First-principles data

crystal & system & functional & remark & per-cell reduction in infrared intensity IIR, from peak height as a single-line equivalent [km/mol] \\
\hline
clean Ir(111) & loss peak (mostly the symmetric C-H stretch of CH3 bonded to C) in the infrared difference spectrum (after less before, reacting groups only, field normal to the surface, 20 cm-1 line width) of the step ZnEt* → Zn* + Et* (earlier: ZnEt2 dissociates at its bond to Et), supercell cross-section 1.0 nm² & r2SCAN+rVV10 & not checked against measurements; noisy force constants; the product may have lower forms & 2.7 \\